HSE predicts that Fe on Si's site in α-quartz SiO2 (space group P3221) (charge +1, spin 3/2, about C2 symmetry, nucleus: Fe with 4 O at 1.69 Å, part of the defect and with the most spin) (remark: transition-metal guests' couplings missed their lab check; the orbital term is left out, and may be large) has a principal ⁵⁷Fe hyperfine value (smallest in size) of -9.84 MHz, a principal ⁵⁷Fe hyperfine value (middle in size) of -10.2 MHz, a principal ⁵⁷Fe hyperfine value (largest in size) of -21.0 MHz and a core-polarization part of the isotropic ⁵⁷Fe hyperfine coupling of -28.5 MHz.
HSE predicts that the Fe_Ga–V_Ga center in gallium nitride (GaN) (charge -3, spin 5/2, about C1 symmetry, nucleus: Fe with 4 N at 1.83 to 2.03 Å, part of the defect and with the most spin) (remark: transition-metal guests' couplings missed their lab check; the orbital term is left out, and may be large) has a principal ⁵⁷Fe hyperfine value (smallest in size) of -11.6 MHz, a principal ⁵⁷Fe hyperfine value (middle in size) of -13.0 MHz, a principal ⁵⁷Fe hyperfine value (largest in size) of -13.6 MHz and a core-polarization part of the isotropic ⁵⁷Fe hyperfine coupling of -26.7 MHz.